Relaxed structures from a DFT study of these cases:
- an N vacancy with added F near the interface of Al2O3 on Al0.25Ga0.75N(0001)
- an N vacancy near the interface of Al2O3 on Al0.25Ga0.75N(0001)

They can include metastable forms and reference structures, such as a clean host or a free molecule. Learned potentials proposed many of the starting structures, and made any amorphous part.

A periodic cell (Al71FGa56H4N74O79, charge +1, net moment 1 μB), relaxed in r2SCAN:
285
Lattice="11.4785 0 0 -0.4415 11.47 0 -0.3357 -0.4538 23.5157" pbc="T T T"
N 3.482 0.888 0.022
N 5.568 3.179 0.044
N 2.519 4.001 0.127
N 10.936 4.8 0.114
N 7.831 5.498 0.068
N 0.792 10.093 0.065
N 0.347 1.686 0.199
N 8.712 2.402 0.15
N 4.702 6.292 0.205
N 6.911 8.595 0.187
N 6.526 0.167 0.319
N 1.725 7.082 0.276
N 10.028 7.847 0.331
N 3.937 9.331 0.258
N 9.103 10.924 0.333
Al 5.165 1.46 0.727
Ga 2.172 2.18 0.722
Ga 10.463 3.01 0.743
Ga 7.339 3.722 0.683
Ga 4.313 4.466 0.763
Ga 1.207 5.256 0.8
Ga 9.558 6.003 0.807
Ga 6.529 6.766 0.779
Al 3.476 7.573 0.841
Ga 0.344 8.352 0.846
Ga 2.555 10.625 0.758
Ga 10.945 11.342 0.801
Al 8.274 0.724 0.878
Ga 8.655 9.095 0.9
Al 5.657 9.838 0.856
N 5.163 1.392 2.68
N 2.144 2.167 2.706
N 10.505 2.97 2.702
N 7.391 3.727 2.687
N 4.306 4.49 2.727
N 6.514 6.799 2.737
N 3.388 7.556 2.731
N 5.654 9.891 2.745
N 2.544 10.668 2.728
N 10.939 11.373 2.748
N 8.233 0.685 2.759
N 1.228 5.304 2.756
N 9.601 6.013 2.764
N 0.384 8.305 2.79
N 8.715 9.092 2.819
Al 6.499 0.18 3.329
Al 3.435 0.93 3.332
Ga 0.352 1.699 3.341
Ga 8.726 2.477 3.348
Ga 5.632 3.198 3.307
Ga 2.538 3.98 3.33
Ga 4.745 6.282 3.344
Ga 3.865 9.358 3.332
Ga 10.939 4.746 3.372
Ga 7.823 5.503 3.352
Al 1.672 7.044 3.367
Ga 10.059 7.806 3.373
Ga 6.944 8.578 3.4
Ga 0.794 10.112 3.382
Ga 9.155 10.892 3.386
N 6.526 0.17 5.236
N 3.403 0.891 5.274
N 0.303 1.721 5.309
N 8.779 2.474 5.315
N 5.645 3.218 5.274
N 2.538 3.98 5.292
N 10.921 4.703 5.338
N 7.807 5.543 5.311
N 4.793 6.307 5.308
N 1.659 7.033 5.269
N 10.028 7.836 5.329
N 3.843 9.373 5.29
N 0.814 10.121 5.334
N 9.171 10.838 5.346
N 6.986 8.56 5.357
Ga 8.289 0.679 5.92
Ga 5.202 1.434 5.858
Ga 2.078 2.206 5.905
Al 10.498 2.959 5.944
Ga 7.417 3.736 5.91
Ga 4.316 4.505 5.881
Ga 1.212 5.256 5.941
Ga 9.601 6.025 5.911
Al 6.527 6.804 5.902
Ga 3.426 7.567 5.902
Ga 0.338 8.32 5.923
Al 8.732 9.084 5.923
Ga 5.633 9.861 5.905
Al 2.544 10.598 5.881
Ga 11.386 -0.083 5.953
N 5.188 1.445 7.838
N 4.268 4.485 7.83
N 6.533 6.806 7.794
N 8.757 9.099 7.823
N 2.569 10.572 7.801
N -0.049 -0.046 7.92
N 8.289 0.704 7.888
N 2.065 2.223 7.933
N 10.502 2.902 7.86
N 7.44 3.699 7.873
N 1.247 5.22 7.92
N 9.616 6.013 7.858
N 3.434 7.606 7.858
N 0.347 8.314 7.878
N 5.587 9.874 7.864
Ga 3.411 0.907 8.215
Ga 5.632 3.243 8.426
Ga 4.763 6.289 8.407
Ga 6.97 8.613 8.435
Ga 6.518 0.18 8.498
Al 8.752 2.449 8.463
Al 2.571 3.981 8.489
Ga 10.902 4.721 8.501
Ga 7.842 5.527 8.461
Ga 1.676 7.049 8.494
Ga 10.056 7.791 8.499
Al 3.871 9.346 8.461
Ga 0.797 10.088 8.521
Ga 9.203 10.881 8.495
Al 0.325 1.69 8.56
F 3.684 0.452 10.297
N 4.787 6.254 10.329
N 8.766 2.47 10.352
N 5.598 3.272 10.372
N 2.633 4.04 10.392
N 7.814 5.546 10.415
N 10.061 7.764 10.449
N 6.951 8.698 10.372
N 3.883 9.338 10.361
N 9.24 10.882 10.444
N 6.483 0.192 10.476
N 0.276 1.705 10.507
N 10.86 4.708 10.474
N 1.685 7.051 10.469
N 0.862 10.054 10.49
Ga 7.42 3.74 10.919
Ga 1.204 5.239 10.891
Al 4.367 4.56 10.998
Ga 6.508 6.869 10.962
Ga 3.504 7.538 10.968
Ga 8.756 9.111 11.003
Al 5.608 9.881 11.002
Ga 8.33 0.676 11.073
Ga 5.34 1.564 11.134
Al 10.437 2.955 11.064
Ga 0.325 8.257 11.145
Al 2.564 10.407 11.139
Ga -0.04 -0.16 11.197
Ga 2.02 2.334 11.181
Ga 9.538 6.02 11.182
H 8.316 0.674 12.606
O 7.305 3.345 12.743
O 1.129 5.048 12.716
O 6.591 7.357 12.725
O 5.326 9.918 12.734
O 4.72 2.013 12.849
O 4.725 4.76 12.758
O 3.862 7.478 12.777
O 9.066 8.969 12.825
O 10.372 3.018 12.882
O 2.612 10.797 12.861
O 8.993 6.114 13.01
O 0.23 7.905 13.047
O -0.236 10.744 12.992
O 1.807 2.53 13.093
Al 8.151 7.658 13.563
Al 5.677 3.404 13.659
Al 0.447 3.662 13.729
Al 5.313 8.299 13.706
Al 8.736 2.862 13.767
Al 3.976 6.041 13.812
Al 0.829 6.411 13.801
Al 4.16 10.755 13.848
Al 3.28 2.189 14.004
Al 10.566 9.204 13.96
Al 1.122 11.173 14.208
O 8.683 1.285 14.624
O -0.368 5.351 14.598
O 2.397 6.177 14.664
O 5.55 0.418 14.823
Al 9.323 5.713 14.807
O 6.959 8.573 14.757
O 4.15 3.533 14.85
O 5.098 6.783 14.916
O 4.229 9.316 14.867
O 3.101 0.669 14.958
O 9.603 7.607 14.987
O 0.433 0.81 15.092
O 6.695 2.923 15.09
O 9.019 3.964 15.065
O 0.745 9.655 15.122
O 9.468 10.206 15.121
Al 10.157 0.459 15.281
O 0.825 3.381 15.449
Al 7.049 1.094 15.455
O 7.514 5.86 15.522
Al 7.996 9.556 15.855
Al 6.505 7.244 16.018
Al 7.491 4.152 16.199
Al 4.519 0.763 16.368
Al -0.133 4.758 16.367
Al 2.342 6.365 16.436
O 7.266 11.026 16.426
Al 0.53 1.949 16.583
Al 4.337 3.871 16.601
Al 4.021 9.04 16.563
O 2.507 8.114 16.736
O 10.287 1.303 16.798
O 9.733 5.701 16.822
Al 0.981 9.125 16.781
O 0.715 6.181 16.869
Al 9.645 7.485 16.919
O 6.146 1.356 17.049
O 7.981 8.175 16.98
O 3.794 2.268 17.122
O 5.917 4.433 17.232
O 5.302 7.955 17.223
O 3.247 5.119 17.293
O 10.794 8.8 17.302
O 3.946 10.673 17.299
O -0.231 3.428 17.586
O 8.473 3.719 17.681
Al 7.152 0.305 17.954
O 1.5 1.338 18.008
Al 9.592 2.402 17.98
O 1.56 9.819 18.366
Al 9.062 5.264 18.575
O 8.47 1.125 18.675
Al 3.242 2.237 18.809
O 9.716 7.128 18.866
Al 5.056 7.588 18.947
Al 10.264 9.222 18.982
Al 1.509 -0.076 19.112
Al 5.873 4.554 19.06
O 5.887 10.714 19.097
O 2.088 3.6 19.217
O 8.665 10.03 19.208
Al 4.072 10.578 19.225
O -0.645 10.934 19.188
Al 2.909 5.226 19.256
O 4.631 5.926 19.305
O 3.731 8.739 19.262
Al 0.261 3.372 19.36
O 1.672 6.569 19.357
O 3.387 0.533 19.474
O 10.544 2.068 19.505
O 4.767 3.195 19.521
O 10.622 4.855 19.52
Al 1.935 8.374 19.528
Al 9.833 0.398 19.577
O 7.509 5.138 19.579
Al -0.193 6.587 19.705
Al 7.094 9.609 19.727
O 6.486 8.014 19.806
O 0.108 8.44 19.955
O 1.57 -0.339 21.026
O 6.694 1.991 21.217
O 0.531 3.533 21.232
O 3.024 5.045 21.18
O 3.971 10.534 21.197
O 9.276 0.527 21.3
O 2.036 8.59 21.349
O 3.39 2.208 21.434
Al 5.207 2.851 21.411
O 5.774 4.676 21.418
O 8.913 3.77 21.473
Al 7.571 5.049 21.515
O 10.81 6.301 21.47
O 7.216 9.678 21.499
Al 3.169 0.381 21.554
O 8.005 6.844 21.608
O 4.808 7.56 21.598
O 10.005 9.2 21.622
Al 0.46 9.52 21.63
Al 10.572 4.474 21.711
Al 8.314 2.039 21.767
Al 2.224 3.559 21.76
Al 6.61 7.993 21.754
Al 4.452 5.814 21.852
Al 3.657 8.924 21.907
Al 9.612 7.465 22.02
Al 8.729 10.396 22.03
H 0.008 1.21 22.692
H 6.218 -0.303 22.808
H 1.353 6.65 22.771

A periodic cell (Al71FGa56H4N74O79), relaxed in r2SCAN:
285
Lattice="11.4785 0 0 -0.4415 11.47 0 -0.3357 -0.4538 23.5157" pbc="T T T"
N 3.493 0.888 0.014
N 5.579 3.18 0.035
N 8.721 2.401 0.146
N 2.531 4.003 0.12
N 10.95 4.8 0.105
N 7.844 5.498 0.063
N 0.804 10.095 0.056
N 0.357 1.687 0.191
N 4.713 6.296 0.198
N 6.921 8.598 0.186
N 6.537 0.168 0.315
N 1.738 7.089 0.272
N 10.043 7.85 0.317
N 3.952 9.334 0.256
N 9.116 10.926 0.325
Al 5.175 1.463 0.725
Ga 2.182 2.182 0.719
Ga 10.474 3.012 0.739
Ga 7.348 3.724 0.684
Ga 4.325 4.469 0.761
Ga 1.22 5.262 0.794
Ga 9.572 6.006 0.802
Ga 6.54 6.768 0.777
Al 3.489 7.58 0.843
Ga 0.355 8.36 0.847
Ga 2.566 10.628 0.758
Ga 10.958 11.343 0.801
Al 8.283 0.723 0.878
Ga 8.669 9.096 0.895
Al 5.667 9.843 0.864
N 5.169 1.402 2.67
N 2.15 2.179 2.693
N 10.51 2.98 2.692
N 7.395 3.736 2.683
N 4.318 4.501 2.719
N 1.235 5.319 2.746
N 6.522 6.809 2.733
N 3.397 7.573 2.732
N 2.551 10.679 2.719
N 10.948 11.377 2.744
N 8.236 0.69 2.757
N 9.609 6.026 2.757
N 0.392 8.321 2.789
N 8.723 9.099 2.813
N 5.657 9.903 2.751
Al 6.498 0.195 3.344
Al 3.441 0.943 3.333
Ga 0.359 1.708 3.338
Ga 8.731 2.485 3.345
Ga 5.636 3.201 3.316
Ga 2.546 3.992 3.324
Ga 4.751 6.295 3.347
Ga 10.947 4.757 3.366
Ga 7.83 5.512 3.351
Al 1.68 7.059 3.368
Ga 10.069 7.818 3.378
Ga 6.95 8.59 3.403
Ga 3.864 9.378 3.356
Ga 0.812 10.128 3.4
Ga 9.162 10.901 3.387
N 6.514 0.194 5.249
N 3.401 0.917 5.249
N 0.3 1.734 5.291
N 8.779 2.489 5.304
N 5.643 3.222 5.277
N 2.544 4.006 5.271
N 10.925 4.72 5.325
N 7.811 5.558 5.307
N 4.796 6.333 5.305
N 1.663 7.057 5.266
N 10.039 7.855 5.332
N 3.833 9.41 5.313
N 0.837 10.146 5.35
N 9.172 10.851 5.341
N 6.988 8.577 5.356
Ga 8.284 0.693 5.919
Ga 5.162 1.443 5.916
Ga 2.087 2.221 5.907
Al 10.5 2.973 5.93
Ga 7.414 3.745 5.91
Ga 4.321 4.521 5.872
Ga 1.219 5.276 5.93
Ga 9.608 6.04 5.91
Al 6.532 6.821 5.903
Ga 3.426 7.597 5.912
Ga 0.352 8.348 5.94
Al 8.735 9.099 5.926
Ga 5.63 9.881 5.92
Ga -0.086 -0.069 5.951
Al 2.556 10.668 5.956
N 2.012 2.304 7.848
N 10.486 2.925 7.841
N 4.281 4.51 7.813
N 6.541 6.824 7.792
N 8.756 9.11 7.824
N -0.048 -0.041 7.911
N 8.289 0.716 7.88
N 5.143 1.46 7.877
N 7.442 3.714 7.867
N 1.243 5.262 7.903
N 9.624 6.03 7.853
N 3.433 7.636 7.865
N 0.357 8.346 7.894
N 5.585 9.885 7.874
N 2.585 10.668 7.875
Ga 5.632 3.246 8.428
Al 2.568 4.018 8.436
Ga 4.767 6.309 8.397
Ga 6.967 8.632 8.444
Ga 6.501 0.203 8.494
Al 0.32 1.711 8.502
Al 8.75 2.46 8.452
Ga 10.911 4.735 8.492
Ga 7.849 5.539 8.454
Ga 1.678 7.07 8.507
Ga 10.065 7.809 8.497
Al 3.854 9.389 8.485
Ga 9.207 10.894 8.489
Ga 3.333 1.044 8.614
Ga 0.834 10.124 8.553
N 8.798 2.469 10.34
N 2.668 4.035 10.347
N 4.808 6.241 10.316
N 5.646 3.276 10.376
N 7.835 5.553 10.406
N 10.067 7.761 10.445
N 6.952 8.699 10.382
N 3.883 9.302 10.376
N 9.262 10.872 10.437
N 6.533 0.177 10.461
N 0.311 1.682 10.455
N 10.88 4.701 10.47
N 1.692 7.015 10.488
N 0.89 10.034 10.531
Ga 2.196 2.171 10.799
Ga 7.46 3.745 10.916
Ga 1.235 5.185 10.899
Al 10.487 2.929 11.027
Al 4.396 4.546 10.981
Ga 6.52 6.866 10.954
Ga 3.52 7.499 10.967
Ga 8.76 9.109 10.999
Al 5.598 9.886 11.018
Ga 8.355 0.67 11.053
Ga 5.4 1.552 11.129
Ga -0.021 -0.176 11.192
Ga 9.555 6.017 11.176
Ga 0.328 8.23 11.152
F 3.94 0.281 11.338
Al 2.57 10.251 11.316
H 8.336 0.688 12.588
O 4.761 4.763 12.741
O 1.159 4.938 12.735
O 6.581 7.334 12.723
O 7.396 3.393 12.753
O 3.856 7.438 12.786
O 9.051 8.948 12.821
O 5.278 9.888 12.751
O 4.868 2.058 12.863
O 1.98 2.354 12.885
O 10.46 2.936 12.857
O 9 6.11 13.004
O 0.224 7.845 13.04
O -0.279 10.709 12.998
O 2.483 10.425 13.074
Al 0.63 3.411 13.586
Al 5.753 3.44 13.647
Al 8.135 7.64 13.557
Al 5.304 8.268 13.711
Al 8.82 2.856 13.753
Al 3.983 5.999 13.817
Al 0.843 6.344 13.781
Al 3.399 2.144 13.929
Al 4.111 10.693 13.912
Al 10.545 9.149 13.967
Al 1.121 11.059 14.194
O 8.723 1.28 14.611
O -0.371 5.461 14.66
O 2.402 6.142 14.671
O 5.592 0.362 14.821
O 4.171 3.536 14.828
Al 9.339 5.723 14.796
O 6.952 8.544 14.76
O 3.185 0.624 14.893
O 5.107 6.733 14.922
O 4.267 9.258 14.922
O 9.561 7.625 14.995
O 0.484 0.774 15.059
O 6.726 2.914 15.091
O 9.074 3.958 15.061
O 9.464 10.186 15.116
Al 10.195 0.428 15.244
O 0.685 9.59 15.15
O 0.848 3.337 15.346
Al 7.08 1.077 15.43
O 7.529 5.839 15.513
Al 7.997 9.529 15.844
Al 6.502 7.214 16.017
Al 7.531 4.134 16.191
Al -0.125 4.738 16.312
Al 4.563 0.74 16.352
Al 2.347 6.32 16.443
O 7.288 11.008 16.417
Al 0.568 1.925 16.538
Al 4.373 3.853 16.577
Al 4.021 9.002 16.606
O 10.33 1.27 16.764
O 9.732 5.702 16.844
O 2.5 8.074 16.753
Al 0.971 9.079 16.796
Al 9.62 7.475 16.933
O 6.178 1.345 17.037
O 0.756 6.078 16.966
O 7.963 8.164 16.997
O 3.826 2.246 17.098
O 5.95 4.414 17.226
O 5.306 7.91 17.237
O 3.294 5.097 17.293
O 10.79 8.762 17.325
O 3.962 10.658 17.303
O -0.19 3.397 17.528
O 8.507 3.691 17.673
Al 7.182 0.29 17.936
Al 9.634 2.374 17.94
O 1.531 1.311 17.972
O 1.573 9.798 18.362
Al 9.083 5.242 18.569
O 8.506 1.108 18.65
Al 3.264 2.221 18.782
O 9.718 7.121 18.897
Al 5.894 4.535 19.049
Al 5.075 7.569 18.961
Al 10.271 9.194 19.003
Al 1.526 -0.091 19.094
O 5.909 10.712 19.091
O 2.11 3.58 19.196
Al 2.935 5.207 19.244
O 8.681 10.023 19.214
Al 4.095 10.575 19.222
O -0.626 10.912 19.186
Al 0.288 3.365 19.323
O 4.656 5.908 19.317
O 3.753 8.733 19.254
O 1.709 6.558 19.383
O 3.402 0.525 19.467
O 10.582 2.053 19.469
O 4.785 3.181 19.512
O 10.651 4.835 19.491
Al 1.958 8.361 19.531
Al 9.858 0.388 19.566
O 7.529 5.118 19.573
Al -0.167 6.566 19.686
Al 7.108 9.603 19.726
O 6.504 8.008 19.811
O 0.134 8.422 19.959
O 1.587 -0.345 21.016
O 6.708 1.984 21.21
O 0.55 3.521 21.212
O 3.047 5.024 21.173
O 3.991 10.532 21.191
O 9.296 0.528 21.289
O 2.059 8.592 21.349
O 3.406 2.2 21.431
Al 5.22 2.845 21.41
O 5.791 4.667 21.418
Al 3.184 0.377 21.549
O 8.931 3.761 21.465
Al 7.587 5.043 21.511
O 10.822 6.282 21.453
O 7.23 9.678 21.498
O 8.017 6.839 21.605
O 4.822 7.556 21.592
O 10.018 9.196 21.606
Al 0.479 9.517 21.624
Al 10.593 4.46 21.702
Al 8.326 2.034 21.764
Al 2.238 3.547 21.755
Al 4.468 5.807 21.844
Al 6.625 7.991 21.757
Al 3.677 8.925 21.91
Al 9.631 7.454 22.003
Al 8.745 10.395 22.023
H 0.017 1.209 22.685
H 6.229 -0.306 22.805
H 1.368 6.661 22.767

A periodic cell (Al71FGa56H4N74O79, charge +2), relaxed in HSE06:
285
Lattice="11.4785 0 0 -0.4415 11.47 0 -0.3357 -0.4538 23.5157" pbc="T T T"
N 3.485 0.889 0.027
N 5.571 3.181 0.056
N 2.525 4.001 0.128
N 10.943 4.797 0.122
N 7.834 5.498 0.076
N 0.798 10.093 0.074
N 0.352 1.686 0.213
N 8.717 2.402 0.16
N 4.705 6.293 0.212
N 6.914 8.595 0.193
N 6.529 0.167 0.33
N 1.728 7.083 0.286
N 10.033 7.847 0.335
N 3.938 9.331 0.261
N 9.109 10.925 0.336
Al 5.168 1.461 0.73
Ga 2.178 2.182 0.725
Ga 10.469 3.01 0.749
Ga 7.343 3.722 0.684
Ga 4.315 4.468 0.765
Ga 1.214 5.258 0.801
Ga 9.563 6.003 0.807
Ga 6.532 6.767 0.779
Al 3.479 7.574 0.846
Ga 2.56 10.627 0.761
Ga 10.95 11.342 0.804
Al 8.278 0.722 0.881
Ga 0.348 8.353 0.85
Ga 8.659 9.097 0.898
Al 5.659 9.837 0.859
N 5.164 1.396 2.69
N 2.147 2.172 2.717
N 10.507 2.974 2.71
N 7.394 3.73 2.693
N 4.309 4.495 2.732
N 6.516 6.801 2.742
N 3.392 7.561 2.739
N 2.546 10.671 2.736
N 8.238 0.686 2.765
N 1.231 5.306 2.761
N 9.605 6.015 2.768
N 0.386 8.308 2.797
N 8.718 9.093 2.821
N 5.655 9.891 2.751
N 10.941 11.373 2.754
Al 6.502 0.181 3.324
Al 3.437 0.933 3.331
Ga 0.351 1.7 3.336
Ga 8.728 2.479 3.345
Ga 5.636 3.204 3.303
Ga 2.543 3.987 3.328
Ga 7.826 5.507 3.349
Ga 4.748 6.287 3.343
Ga 3.866 9.362 3.33
Ga 10.942 4.75 3.372
Al 1.675 7.047 3.368
Ga 10.061 7.807 3.372
Ga 6.948 8.579 3.397
Ga 0.796 10.114 3.381
Ga 9.157 10.891 3.383
N 6.529 0.174 5.237
N 3.404 0.899 5.293
N 0.3 1.723 5.311
N 8.779 2.478 5.319
N 5.647 3.227 5.277
N 2.542 3.99 5.297
N 10.925 4.708 5.344
N 7.81 5.548 5.314
N 4.793 6.315 5.313
N 1.662 7.038 5.277
N 10.031 7.839 5.332
N 3.844 9.379 5.294
N 0.814 10.124 5.338
N 9.172 10.841 5.348
N 6.986 8.565 5.358
Ga 5.213 1.443 5.84
Ga 11.384 -0.082 5.946
Ga 8.293 0.681 5.912
Ga 2.067 2.221 5.879
Al 10.497 2.963 5.937
Ga 7.421 3.743 5.904
Ga 4.32 4.514 5.877
Ga 1.215 5.262 5.938
Ga 9.603 6.03 5.907
Al 6.53 6.809 5.899
Ga 3.429 7.576 5.901
Ga 0.338 8.324 5.92
Al 8.733 9.086 5.919
Ga 5.634 9.864 5.898
Al 2.542 10.597 5.871
N 5.185 1.457 7.84
N 4.272 4.496 7.835
N 6.534 6.813 7.796
N 8.755 9.102 7.825
N 2.563 10.591 7.813
N -0.052 -0.047 7.92
N 8.285 0.706 7.887
N 2.057 2.233 7.926
N 10.505 2.905 7.862
N 7.441 3.707 7.871
N 1.255 5.225 7.933
N 9.622 6.015 7.858
N 3.436 7.625 7.867
N 0.349 8.319 7.88
N 5.585 9.883 7.861
Ga 3.404 0.93 8.113
Al 8.75 2.452 8.446
Ga 5.637 3.256 8.418
Ga 4.764 6.304 8.402
Ga 6.966 8.621 8.428
Ga 6.512 0.185 8.48
Al 0.322 1.687 8.533
Al 2.578 3.982 8.466
Ga 10.905 4.723 8.493
Ga 7.847 5.535 8.451
Ga 1.681 7.059 8.487
Ga 10.057 7.794 8.493
Al 3.869 9.37 8.456
Ga 0.791 10.089 8.523
Ga 9.197 10.882 8.486
N 8.77 2.469 10.337
N 4.776 6.276 10.329
N 5.612 3.289 10.366
N 2.661 3.977 10.397
N 7.818 5.559 10.408
N 10.061 7.763 10.444
N 6.937 8.715 10.367
N 3.856 9.421 10.36
N 9.23 10.882 10.442
N 6.454 0.204 10.462
N 0.306 1.681 10.506
N 10.874 4.702 10.472
N 1.7 7.045 10.468
N 0.848 10.044 10.495
F 3.302 0.77 10.588
Ga 7.437 3.759 10.909
Ga 1.213 5.247 10.885
Al 4.395 4.575 11.003
Ga 6.509 6.883 10.959
Ga 3.506 7.581 10.965
Ga 8.748 9.104 11.005
Al 5.596 9.899 11.006
Ga 8.33 0.68 11.056
Al 10.429 2.952 11.052
Ga 0.323 8.242 11.15
Ga -0.062 -0.202 11.21
Ga 5.429 1.605 11.165
Ga 1.897 2.437 11.18
Ga 9.54 6.026 11.182
Al 2.523 10.448 11.167
H 8.274 0.685 12.593
O 7.287 3.311 12.718
O 1.159 4.994 12.706
O 6.608 7.37 12.717
O 5.321 9.936 12.735
O 4.691 2.026 12.81
O 4.732 4.764 12.764
O 3.889 7.505 12.762
O 9.083 8.952 12.819
O 10.37 2.989 12.866
O 2.595 10.787 12.89
O 1.846 2.442 13.029
O 8.998 6.104 13.005
O 0.245 7.864 13.039
O -0.231 10.718 12.993
Al 8.166 7.647 13.567
Al 5.669 3.394 13.664
Al 0.42 3.646 13.726
Al 5.342 8.317 13.71
Al 8.71 2.843 13.768
Al 4.006 6.072 13.794
Al 0.849 6.375 13.797
Al 4.151 10.75 13.866
Al 3.295 2.151 14.022
Al 10.574 9.17 13.976
Al 1.118 11.14 14.223
O 8.688 1.261 14.607
O -0.359 5.303 14.561
O 2.428 6.167 14.634
O 5.541 0.44 14.808
Al 9.334 5.701 14.809
O 6.981 8.571 14.751
O 4.166 3.488 14.852
O 5.12 6.797 14.904
O 4.258 9.319 14.879
O 3.104 0.643 14.969
O 9.021 3.954 15.045
O 9.624 7.596 14.975
O 0.441 0.79 15.087
O 6.723 2.914 15.066
O 0.736 9.62 15.12
O 9.479 10.195 15.118
Al 10.164 0.447 15.276
Al 7.058 1.076 15.448
O 0.851 3.348 15.418
O 7.525 5.855 15.522
Al 8.014 9.547 15.853
Al 6.524 7.245 16.017
Al 7.504 4.147 16.194
Al -0.111 4.748 16.349
Al 4.535 0.755 16.381
Al 2.373 6.359 16.411
O 7.272 11.014 16.412
Al 0.544 1.934 16.582
Al 4.347 3.852 16.607
Al 4.04 9.035 16.575
O 2.528 8.106 16.719
O 10.297 1.311 16.777
O 9.758 5.683 16.791
O 0.733 6.194 16.783
Al 0.987 9.086 16.779
Al 9.658 7.464 16.922
O 6.167 1.344 17.037
O 7.997 8.161 16.967
O 3.809 2.253 17.133
O 5.929 4.412 17.226
O 5.319 7.945 17.225
O 3.254 5.106 17.276
O 10.797 8.784 17.304
O 3.963 10.667 17.305
O -0.196 3.424 17.567
O 8.494 3.717 17.669
Al 7.167 0.29 17.945
O 1.51 1.328 18.006
Al 9.606 2.396 17.97
O 1.556 9.798 18.358
Al 9.076 5.249 18.573
O 8.489 1.112 18.656
Al 3.255 2.232 18.822
O 9.72 7.087 18.843
Al 5.062 7.585 18.952
Al 10.284 9.236 18.975
Al 1.524 -0.088 19.106
Al 5.881 4.548 19.059
O 5.901 10.709 19.096
O 2.101 3.594 19.221
O 8.68 10.021 19.216
Al 4.084 10.569 19.233
O -0.635 10.939 19.186
Al 2.917 5.222 19.256
O 4.637 5.92 19.292
O 1.665 6.561 19.335
O 3.733 8.733 19.257
Al 0.274 3.368 19.355
O 3.392 0.522 19.474
O 10.551 2.07 19.488
O 4.777 3.193 19.523
O 10.637 4.842 19.507
Al 1.933 8.365 19.528
Al 9.843 0.402 19.579
O 7.518 5.12 19.577
Al -0.198 6.576 19.706
Al 7.106 9.608 19.737
O 6.485 8.019 19.815
O 0.102 8.427 19.954
O 1.58 -0.352 21.023
O 6.701 2.002 21.23
O 0.539 3.532 21.229
O 3.032 5.045 21.178
O 3.972 10.526 21.197
O 9.28 0.53 21.299
O 2.035 8.579 21.346
O 3.398 2.203 21.432
Al 5.213 2.855 21.416
O 5.777 4.678 21.422
O 8.921 3.768 21.483
Al 7.577 5.045 21.517
O 10.799 6.29 21.464
O 7.229 9.674 21.505
Al 3.174 0.374 21.554
O 8.005 6.842 21.612
O 4.81 7.556 21.602
O 10.017 9.199 21.634
Al 0.465 9.517 21.636
Al 10.578 4.466 21.718
Al 8.318 2.04 21.777
Al 2.232 3.557 21.756
Al 6.613 7.992 21.759
Al 4.457 5.812 21.859
Al 3.656 8.918 21.907
Al 9.613 7.462 22.023
Al 8.739 10.396 22.031
H 0.013 1.213 22.709
H 6.221 -0.304 22.821
H 1.363 6.654 22.783
